| crystal | symmetry | functional | bulk modulus [GPa] |
|---|---|---|---|
| Ag₂CoCu₃Sn₆ | P3m1 | MACE-MPA-0 (machine-learned potential) | 66 |
| Mo5Al2C3 | R-3m | SevenNet-l3i5 (machine-learned potential) | 195 |